Simulation summary

- SiC (P6₃mc, no. 186), sulfur occupying the carbon site at a triple Shockley fault with (5,3) stacking on the (0001) plane, 4H polytype, Zhdanov notation read towards the Si face, charge state 0: r2SCAN (VASP) (remark: not checked against measurements; the charge may not stay on the guest; a lower structure may be missing) E_seg (site nearest the SF plane vs. bulk h site, negative = bound) -0.403 eV, segregation energy at the most stable site near the fault (relative to the bulk hexagonal site, negative if bound) -0.818 eV